{"formula": "Fe4Rh5Zn", "sg": "P4/mmm", "case": "(101)-oriented surface, 11.6 Å film", "xc": "HISS", "work function Φ [eV]": 3.72}
{"formula": "Al2InN7Sc4", "sg": "Cm", "case": "neutral V_N (site 5 of 7), 42-atom cell, from the pure elements", "xc": "OFR2", "remark": "doubtful: it includes the strain energy of another functional's geometry", "formation energy [eV]": 3.63}
{"formula": "TaMoNiAl", "sg": "F-43m", "case": "(110) surface, 6.5 Å film", "xc": "vdW-DF3-opt2", "density of states within about 0.2 eV of the Fermi energy [states/eV per atom]": 1.068}
{"formula": "BiScZr", "sg": "I4/mmm", "case": "neutral V_Sc, 30-atom cell", "xc": "DFT-LDA", "density of states within about 0.4 eV of the Fermi energy [states/eV per atom]": 0.880}
{"formula": "Ag7Au2", "sg": "P-31m", "xc": "EAM (force field)", "Hill-averaged shear modulus GH [GPa]": 32.17, "VRH Young's modulus [GPa]": 87.95, "elastic tensor component C11 [GPa]": 167.8, "elastic tensor component C12 [GPa]": 90.49, "elastic tensor component C13 [GPa]": 75.64, "elastic tensor component C33 [GPa]": 172.2}
{"formula": "Cd2ZnTe3", "sg": "C2", "case": "(100) surface, 13.5 Å film", "xc": "GAM", "EA [eV]": 3.83}
{"formula": "As4La3ScTe4", "sg": "Pm", "xc": "HSE06 hybrid DFT", "E_form [eV/atom]": -1.40}
{"formula": "HfK2Se4Sn", "sg": "P2/m", "case": "Sb_Sn, 1 in 4", "xc": "r2SCAN meta-GGA", "unit-cell parameter a [angstrom]": 7.320, "b-axis length [angstrom]": 4.059, "c lattice constant [angstrom]": 7.854, "average nearest-neighbor distance at the 6-coordinate dopant site [angstrom]": 2.868, "relative change in volume per atom [%]": -0.831}
{"formula": "Cs2PdTe2", "sg": "Immm", "xc": "PET-OMAD-S (machine-learned potential)", "B0 [GPa]": 21}
{"formula": "CuMgO2", "sg": "Cmme", "case": "neutral V_Cu, 32-atom cell", "xc": "r2SCAN meta-GGA", "mean outward NN displacement Δr around the defect [angstrom]": 0.234, "maximum host-atom displacement Δr_max [angstrom]": 0.342}
{"formula": "CrKSeTe", "sg": "R3m", "case": "neutral V_Te, 28-atom cell", "xc": "TM", "total spin magnetic moment of the cell [μ_B]": 23, "max. atomic spin moment ms [μ_B]": 3.486}
{"formula": "Ni2TaZn", "sg": "P4/mmm", "xc": "PET-OMat-S (machine-learned potential)", "Hill-averaged shear modulus GH [GPa]": 64.13, "VRH Young's modulus [GPa]": 170.9, "Poisson's ratio from the Hill-averaged bulk and shear moduli": 0.333, "aggregate compressional wave velocity VP [km/s]": 4.729, "speed of sound (shear waves, polycrystal) [km/s]": 2.368, "Debye temperature (elastic) [K]": 334.6}